Calculated properties

Crystal	Symmetry	Method	ΔH_fus per unit cold-crystal volume [kJ/cm³]
Mg17Ba2	#166	PET-MAD corrected by r2SCAN	0.77